Calculated properties

We ran transition-state theory on rev-vdW-DF2//r²SCAN+rVV10 on the reaction MoH(C5H5)2* + H2 → MoH2(C5H5)* + CpH on amorphous HfO2 with 6.7 OH per nm² after the reaction O-H* + MoCp2H2 → O-MoH(C5H5)2* + H2 (1.19 nm² supercell, gas pressure 10 Pa) (remark: not checked against measurements; a lower path may exist; one patch of a glass that a learned potential made; the reference surface relaxed to a lower form; with estimated vibrations) and found that its log10(k/s⁻¹) from the adsorbed state at 250 °C is -3.8.

We ran transition-state theory on HSE06-D3(BJ)//r²SCAN+rVV10 on the reaction [C9H21NO3Si]H* + HfCl4 → [C9H21NO3Si]HfCl3* + HCl at a full inhibitor layer of (3-aminopropyl)triethoxysilane (bound by APTES → SiC9H22NO3* + H*; 1.7 per nm²) on amorphous Si3N4 with surface densities of 4.3 NH2 and 4.3 NH per nm² (1.16 nm² supercell, gas pressure 10 Pa) (remark: not checked against measurements; from a constrained structure, not a true saddle; its edge-sharing tetrahedra may be unusually reactive; one patch of a glass that a learned potential made; the products lie above the transition state; the reference layer relaxed to a lower form; the slab has a lower form; with estimated vibrations) and found that its log10(k/s⁻¹) from the adsorbed state at 250 °C is -4.3.

We ran transition-state theory on optB88-vdW//r²SCAN+rVV10 on the reaction O-[C3H9Si]* + Co(iPr-amd)2 → O-Co(iPr-amd)* + [C3H9Si]iPr-amd (Co(iPr-amd)2 = bis(N,N'-diisopropylacetamidinato)cobalt) at a full inhibitor layer of (dimethylamino)trimethylsilane (bound by SiMe3(NMe2) + H* → SiC3H9* + C2H7N; 2.8 per nm²), less one molecule per cell, on amorphous SiO2 with 4.1 OH per nm² (1.45 nm² cell, gas at 10 Pa) (remark: not checked against measurements; a higher saddle may lie on the way; an unconfirmed saddle; one patch of a glass that a learned potential made; the slab has a lower form; with estimated vibrations) and found that its log10(k/s⁻¹) from the adsorbed state at 250 °C is -21.8.

We ran transition-state theory on rev-vdW-DF2//r²SCAN+rVV10 on the reaction MoO2Cl2 → MoO2Cl* + Cl* at a full inhibitor layer of aniline (bound by aniline → C6H6N* + ½ H2; 3.3 per nm²) on clean Ru(10-10) (0.92 nm² supercell, gas pressure 10 Pa) (remark: not checked against measurements; an unconfirmed saddle; its electronic state is in doubt; r2SCAN+rVV10's magnetism here may be an artefact; the inhibitors move aside, over an unknown barrier; with estimated vibrations) and found that its log10(k/s⁻¹) from the adsorbed state at 400 °C is 5.9.

We ran transition-state theory on optB88-vdW//r²SCAN+rVV10 on the reaction Ru(EtCp)2 → Ru(EtCp)* + EtCp* (Ru(EtCp)2 = bis(ethylcyclopentadienyl)ruthenium) at a full inhibitor layer of butylsilane (bound by SiH3(nBu) → SiC4H11* + ½ H2; 6.1 per nm²), less one molecule per cell, on clean Cu(111) (1.48 nm² supercell, gas pressure 10 Pa) (remark: not checked against measurements; a surface atom is drawn up, over an unknown barrier; from a constrained structure, not a true saddle; its electronic state is in doubt; with estimated vibrations) and found that its log10(k/s⁻¹) from the adsorbed state at 250 °C is -33.8.

When the reaction [C5H7O2]* + Mo(cht)(CO)3 → [C5H7O2]Mo(cht)(CO)2* + CO (Mo(cht)(CO)3 = tricarbonyl(cycloheptatriene)molybdenum) at a full inhibitor layer of acetylacetone (enol) (bound by Hacac → C5H7O2* + ½ H2; 3.4 per nm²), less one molecule per cell, on bare TiN(100) (1.78 nm² cell, gas at 10 Pa) is calculated with transition-state theory on optB88-vdW//r²SCAN+rVV10 (remark: not checked against measurements; a spectator ligand has slipped on or left its metal; with estimated vibrations), the log10(k/s⁻¹) from the adsorbed state at 250 °C is -3.6.

When the reaction Hf(MeCp)2Me2 → C14H19Hf* + H* (by C-H scission; Hf(MeCp)2Me2 = dimethylbis(methylcyclopentadienyl)hafnium) at a full inhibitor layer of butanethiol (bound by BuSH → C4H9S* + ½ H2; 6.1 per nm²) on clean W(110) (1.48 nm² supercell, gas pressure 10 Pa) is calculated with transition-state theory on rev-vdW-DF2//r²SCAN+rVV10 (remark: not checked against measurements; from a constrained structure, not a true saddle; the inhibitors move aside, over an unknown barrier; with estimated vibrations), the log10(k/s⁻¹) from the adsorbed state at 250 °C is -55.5.

When the reaction O-[C3H9Si]* + HfCl4 → O-HfCl3* + [C3H9Si]Cl at a full inhibitor layer of (dimethylamino)trimethylsilane (bound by SiMe3(NMe2) + H* → SiC3H9* + C2H7N; 2.8 per nm²), less one molecule per cell, on hydroxylated wurtzite ZnO(0001), with 5.6 bridging OH per nm² (1.44 nm² cell, gas at 10 Pa) is calculated with transition-state theory on HSE06-D3(BJ)//r²SCAN+rVV10 (remark: not checked against measurements; an unconfirmed saddle; the polar slab has an unscreened field; with estimated vibrations), the log10(k/s⁻¹) from the adsorbed state at 250 °C is -11.4.

When the reaction Ru(EtCp)* + H2 → RuH* + EtCpH on amorphous Al2O3 with 7.2 OH per nm², carrying the product of O-H* + Ru(EtCp)(NC4H4) → O-Ru(EtCp)* + pyrrole (1.11 nm² cell, gas at 10 Pa) is calculated with transition-state theory on optB88-vdW//r²SCAN+rVV10 (remark: not checked against measurements; from a constrained structure, not a true saddle; one patch of a glass that a learned potential made; the precursor's own reaction is doubtful; the reference surface relaxed to a lower form; the slab has a lower form; with estimated vibrations), the log10(k/s⁻¹) from the adsorbed state at 250 °C is 4.8.

We ran transition-state theory on HSE06-D3(BJ)//r²SCAN+rVV10 on the reaction [C6H6N]* + HfCl4 → Cl* + [C6H6N]HfCl3 at a full inhibitor layer of aniline (bound by aniline + OH* → C6H6N* + H2O; 3.3 per nm²), less one molecule per cell, on hydroxylated hexagonal La2O3(0001) slab with a surface OH concentration of 10.0 nm⁻² (1.20 nm² supercell, gas pressure 10 Pa) (remark: not checked against measurements; from a constrained structure, not a true saddle; the constraint may raise the top; the products lie above the transition state; the slab has a lower form; the surface has many forms, and lower ones may exist; with estimated vibrations) and found that its log10(k/s⁻¹) from the adsorbed state at 250 °C is 7.7.